Calculations on the (010) facet of In4AlP4Sb [Cm] (4.2 Å thick film) with MACE-MPA-0 (machine-learned potential) yield an E_surf of 0.46 J m-2.

With r²SCAN, we obtain for the (11-20) facet of CuPt-ordered In0.5Ga0.5Sb (4.5 Å thick film) an E_surf of 0.39 J m-2.

With GGA-PBE, we obtain for the (11-20) surface of InGa4P3As2 [R3m] (4.0 Å film) an E_surf of 0.43 J m-2.

Calculations on the (100) facet of In3P2As [I-4m2] (6.4 Å thick film) with PBE+D3(BJ) (remark: doubtful: it includes the strain energy of another functional's geometry) yield an E_surf of 0.77 J m-2.

Calculations on the (100) surface of rutile GeO2 [P42/mnm] (4.5 Å film) with r²SCAN (remark: doubtful: it includes the strain energy of another functional's geometry) yield an E_surf of 1.19 J m-2.

Calculations on the (100) facet of rutile VO2 (11.5 Å thick film) with GGA-PBE yield an E_surf of 0.45 J m-2.

With PET-OMAD-S (machine-learned potential), we obtain for the (110) facet of TiNbSi4 [F222] (4.2 Å thick film) an E_surf of 1.94 J m-2.

With SevenNet-0 (machine-learned potential), we obtain for the (11-20) facet of CoNiSi4 [R-3m] (5.7 Å thick film) an E_surf of 0.99 J m-2.

Calculations on the (010) surface of monoclinic HfO2 [P21/c] (5.2 Å film) with PET-OMat-S (machine-learned potential) yield an E_surf of 2.41 J m-2.

With r²SCAN, we obtain for the (001) surface of ZrVP [Pnma] (3.9 Å film) (remark: doubtful: it includes the strain energy of another functional's geometry) an E_surf of 2.35 J m-2.

With GGA-PBE, we obtain for the (110) facet of PtNiSi2 [Pmc21] (9.0 Å thick film) an E_surf of 1.29 J m-2.

With GGA-PBE, we obtain for the (0001) facet of hexagonal Ti3Sn (9.5 Å thick film) an E_surf of 1.53 J m-2.

Calculations on the (11-20) facet of ordered MgS0.25Se0.75 [P-6m2] (8.9 Å thick film) with r²SCAN yield an E_surf of 0.48 J m-2.

Experiment gives TiO2 (anatase, I41/amd) a mean surface energy of 0.7 J/m². With GGA-PBEsol, we obtain for the (110) facet of anatase (TiO2) (6.7 Å thick film) an E_surf of 1.40 J m-2.

Calculations on the (110) facet of B2 RuTi (6.5 Å thick film) with SevenNet-0 (machine-learned potential) yield an E_surf of 1.77 J m-2.

Calculations on the (10-10) surface of Hf3CN2 [P-3m1] (8.4 Å film) with GGA-PBE yield an E_surf of 2.68 J m-2.